At the HSE06 on r2SCAN geometries level, a Ga atom (bonded to 4 O; 3.18 Å from the defect) at interstitial H (charge +1; as a hydroxyl; nearest metals Ga at 2.3 Å, Ga at 2.8 Å, Ga at 2.9 Å, Zn at 2.9 Å and Ga at 3.1 Å) in amorphous ternary oxide containing gallium and zinc in a mole ratio of 5 to 1 (remark: such values missed their lab check; a learned potential made the glass) shows a NQCC C_Q for Ga-71 of -21.2 MHz.